Calculated properties

Crystal  Symmetry  System  Functional  Remark  Result
clean copper (100) surface  -  reaction SiH2Cl2 → SiH2Cl* + Cl* (dissociative adsorption), 1.01 nm² simulation cell  transition-state theory on r2SCAN+rVV10  this method missed its lab check on barriers  log10 of the rate constant of crossing the barrier in s⁻¹ (from the adsorbed state, 100 °C) 10.0; log10 of the rate constant of crossing the barrier in s⁻¹ (from the adsorbed state, 200 °C) 10.6; log10 of the rate constant of crossing the barrier in s⁻¹ (from the adsorbed state, 300 °C) 11.0; log10 of the rate constant of crossing the barrier in s⁻¹ (from the adsorbed state, 400 °C) 11.2
wurtzite GaN  P63mc  Ag on Ga's site, charge -1, spin 1/2, about C3v symmetry, nucleus: N with 3 Ga at 1.92 to 1.93 Å and 1 Ag at 2.14 Å, with the most spin  DD-PBE0 on HSE06 geometries  -  isotropic ¹⁴N hyperfine coupling a 29.3 MHz; axial ¹⁴N hyperfine coupling b (A∥ = a + 2b) 19.4 MHz; quadrupole coupling eQVzz/h of ¹⁴N 2.09 MHz; net spin on the atom (in its Voronoi cell) 0.388 electrons
gaseous Rh(OAc)  -  name: (acetato)rhodium  binary-encounter-Bethe (BEB) theory on G0W0 levels//ωB97X-D3(BJ)  not checked against measurements  peak total electron-impact ionization cross section 15.5 Å²; electron energy at the peak of the ionization cross section 81 eV
gas-phase ion-pair formation e⁻ + SnF(hmds) → Sn(hmds)⁺ + F⁻ + e⁻  -  hmds: bis(trimethylsilyl)amido  B2GP-PLYP-D3(BJ)//ωB97X-D3(BJ)  not checked against measurements  thermochemical threshold energy at 0 K 7.54 eV
gas-phase addition MoO2Br2 + SiH3N(CH3)2 → MoO(N(CH3)2)(SiH3O)Br2  -  -  ωB97X-D3(BJ)  -  activation entropy at 298 K and 1 bar (from separated reactants, singlet path) -209.7 J/(mol K); zero-point contribution to the activation enthalpy (from separated reactants, singlet path) 8.7 kJ/mol
HfZrO4  Pc  Mn on Hf's site, polar orthorhombic phase, Hf and Zr in alternate (001) planes, charge -2, spin 5/2, about C1 symmetry, nucleus: Mn with 6 O at 2.09 to 2.34 Å, part of the defect and with the most spin  DD-PBE0 on HSE06 geometries  -  net spin on the atom (in its Voronoi cell) 4.652 electrons
bare W(110) slab  -  F atom (in F3W; bonded to W) of the adsorbed product of the step WF4* → WF3* + F* (earlier: WF6 dissociates at its bond to F, then the fragment gives F to the face), adsorbed at an areal density of 0.88/nm²  PBEsol ΔSCF on r2SCAN+rVV10 geometries  its lab check passed, but had no case like this; the product may have lower forms  core-level F 1s binding energy (from the Fermi level, calibrated to one measured line) 683.53 eV
wurtzite aluminum nitride  #186  Zn_Al–Zr_Al complex, charge -1, spin 1/2, about Cs symmetry, nucleus: N with 3 Al at 1.84 to 1.87 Å and 1 Zr at 2.13 Å, 2.13 Å from the atom with the most spin, mean of 2 alike  r2SCAN on HSE06 geometries  in a test radical the isotropic part was over 25% off the all-electron value  isotropic ¹⁴N hyperfine coupling a 0.64 MHz; axial ¹⁴N hyperfine coupling b (A∥ = a + 2b) 1.64 MHz
diamond (carbon)  -  B_C–B_C complex, charge 0, D3d symmetry, atom: one of the defect's two B, with 3 C and 1 B as neighbours  PBEsol at r2SCAN's lattice  -  single-atom (Einstein) wavenumber (stiffest axis, with all other atoms held) 1024 cm-1
hydrogen interstitial (H_i) in a-In-Hf-Zn-O with In:Hf:Zn = 3:1:2  -  145-atom cell, configuration 1  HISS + transition-state theory with r2SCAN prefactors  a learned potential made the glass; the activation energy is too high, to judge by measurements on In-Ga-Zn oxides  log10 of the defect's diffusivity in cm²/s (at 100 °C, Fermi level at the conduction band minimum, with trapping at charge -1) -25.8; log10 of the defect's diffusivity in cm²/s (at 200 °C, Fermi level at the conduction band minimum, with trapping at charge -1) -20.6; log10 of the defect's diffusivity in cm²/s (at 300 °C, Fermi level at the conduction band minimum, with trapping at charge -1) -17.2; log10 of the defect's diffusivity in cm²/s (at 400 °C, Fermi level at the conduction band minimum, with trapping at charge -1) -14.7
reaction Si3H8* + Cl* → SiH3SiH2SiH2* + HCl* on Ru/Si-terminated CsCl-type RuSi(110) precovered with 7.2 Cl per nm²  -  periodic surface cell of 0.97 square nanometres  r2SCAN+rVV10//rev-vdW-DF2  the same calculation in rev-vdW-DF2 missed its lab check on clean surfaces' barriers; the surface itself rearranges; the layer rearranges into a higher form than its reference, and a lower one may exist; it may split as it lands; the barrier may be too high, as the path starts above the reactants' lowest state; the barrier may be too low, as DFT didn't follow the whole path  activation barrier from the separately adsorbed reactants 2.74 eV
hydrogen interstitial (H_i) in a-In-Ga-Zn-O with In:Ga:Zn = 1:1:2  -  162-atom cell, configuration 8  HSE06 + transition-state theory with r2SCAN prefactors  a learned potential made the glass; the activation energy is too high, to judge by measurements  log10 of the diffusivity's Arrhenius prefactor in cm²/s (charge +1, 100 to 400 °C) -1.9
sapphire (alumina)  -  Wᵢ, M_tot = 1 μ_B at q = -1, M_tot = 0 μ_B at q = -2  DD-r2SCAN  one charge is never the lowest (negative U); such values missed their lab check  vertical emission energy if radiative (electron capture at charge -1) 0.95 eV; vertical photoionization energy (electron release from charge -2) 3.20 eV; vertical emission energy if radiative (hole capture at charge -2) 6.95 eV; vertical photoionization energy (hole release from charge -1) 9.20 eV
F interstitial near the amorphous Al₂O₃/amorphous InGaZnO₄ interface  -  d = 0.2 Å from interface 1 into a-Al₂O₃, bonding: 2 Al (q = +1), 3 Al (q = -1)  HSE06 hybrid DFT  one site in one model; a metastable level; includes a wider rearrangement of the stack; involves a charge at which the stack's own anions bond to each other; the defect moves or rebonds away from this site; this method missed its lab check  transition level above valence band of amorphous InGaZnO4 (+1/0) 1.55 eV; transition level below conduction band of amorphous InGaZnO4 (+1/0) 1.07 eV; transition level above valence band of amorphous Al2O3 (+1/0) 1.17 eV; transition level below conduction band of amorphous Al2O3 (+1/0) 4.27 eV
SiH₃Cl* → SiH₃* + Cl* on I-precovered, Si-terminated tetragonal MoSi₂(112) (5.6 I/nm²)  -  periodic surface cell of 1.24 square nanometres  r2SCAN+rVV10//rev-vdW-DF2  not checked against measurements; the surface itself rearranges; the search may have missed a lower arrangement of the layer  reaction energy (each species adsorbed separately) 0.03 eV
α-cristobalite SiO2(101) with 4.9 NH2 per nm²  -  etch step (*O)SiF3 + HF(g) + HF(g) → *OH + HF(g) + SiF4(g) (HF breaking the last Si-O back bond, with a second HF as the proton's relay; once the site has reacted with 2 HF), 1.63 nm² cell  r2SCAN+rVV10  the surface is metastable, as it has a lower form  length of the new O-H bond in the product 0.96 Å
GaAl3P4  P-43m  interstitial Pd, an ordered alloy  r2SCAN with HSE06 band edges  a lower state may be missing; a further charge may be stable  lowest stable charge 0.00 e
alpha-tin monoxide  -  Nb_Sn  HSE06 hybrid DFT  an unsure finite-size correction; less sure for a partly filled d or f shell; a charge may not be stable; this method missed its lab check  transition level below conduction band (+2/+1) 0.11 eV
Br loss from SiBr₂N(CH₃)₂* to give SiBrN(CH₃)₂* and Br* on the Si-terminated (210) facet of HfSi (axis convention b < c < a)  -  -  harmonic transition-state theory on RPBE//rev-vdW-DF2  no saddle was found on the path  log10 of the backward rate constant in s⁻¹ (300 °C, per site at unit coverages) 3.4
reaction Rh(acac)(cod)* → Rh(CH3C(O)CHC(CH2)O)(cod)* + H* on Rh(111) precovered with 10.2 Si per nm²  -  1.57 nm² cell, acac: acetylacetonate, cod: 1,5-cyclooctadiene  optB88-vdW//rev-vdW-DF2  the same calculation in rev-vdW-DF2 missed its lab check on clean surfaces' barriers; it binds differently on the clean surface  energy of the transition state less that on the clean surface, both relative to the gas -0.33 eV
a-In-Ga-O (cation ratio In:Ga = 2:1)  -  O atom (bonded to 2 In and 1 Ga; 2.84 Å from the defect) at interstitial H (charge +1; as a hydroxyl; nearest metals In at 2.3 Å, Ga at 2.4 Å, Ga at 2.7 Å, In at 3.0 Å and In at 3.2 Å)  r2SCAN meta-GGA  such values missed their lab check; a learned potential made the glass  quadrupole coupling C_Q of ¹⁷O 5.69 MHz; field-gradient asymmetry η 0.70
In-Ga-Zn oxide (amorphous, 2:3:1 metal atomic ratio)  -  O atom (bonded to 3 In and 1 Ga at 2.13 to 2.16 Å), pristine, quenched model 6  HSE06 on r2SCAN geometries  such values missed their lab check; a learned potential made the glass  quadrupole coupling C_Q of ¹⁷O 2.40 MHz
4H-silicon carbide  -  C_Si–C_Si complex, 4H polytype, charge +1, spin 1/2, on the quasi-cubic site of Si and the quasi-cubic site of Si, about C1 symmetry, nucleus: C with 1 C at 1.56 Å and 2 Si at 1.90 to 1.91 Å, with the most spin  HSE06 hybrid DFT  -  isotropic ¹³C hyperfine coupling a 96.2 MHz; axial ¹³C hyperfine coupling b (A∥ = a + 2b) 62.4 MHz; net spin on the atom (in its Voronoi cell) 0.689 electrons; net s spin on the atom (in its PAW sphere) 0.026 electrons; net p spin on the atom (in its PAW sphere) 0.351 electrons
RhAl  Pm-3m  Mn migration by the vacancy mechanism, on Al's site, paired with a vacancy of Al  r2SCAN meta-GGA  this method missed its lab check  activation energy of diffusion at a fixed vacancy concentration 2.68 eV